| Crystal | Symmetry | Method | Remark | Highest-frequency Γ mode without LO–TO splitting [cm-1] |
|---|---|---|---|---|
| SiCl2F3I | Cmce | HSE06+D3(BJ) | without LO-TO splitting | 1030 |